{"compound": "bare Ru(0001) versus amorphous SiO2 with 4.1 OH per nm²", "system": "initial uptake of (2,4-dimethylpentadienyl)(ethylcyclopentadienyl)ruthenium after the inhibitor trimethoxy(propyl)silane (100 Pa; a full layer wherever it stays), precursor at 10 Pa", "method": "transition-state theory on rev-vdW-DF2//r2SCAN+rVV10 (no better than guessing on published processes)", "remark": "this method missed its lab check on sticking probabilities; first steps on ideal surfaces, not a film's selectivity; one patch of a glass that a learned potential made; the limits are for a further step that takes 1 s or no time; the slab has a lower form; this approach missed its lab check on selectivity; uptake on Ru(0001) may be too high; uptake on SiO2 is rough", "lower bound on log10 of the ratio of uptake rates, Ru(0001) to SiO2, at 150 °C": -19.5, "upper limit of log10 of the uptake rate on Ru(0001) over that on SiO2 at 150 °C": -10.1}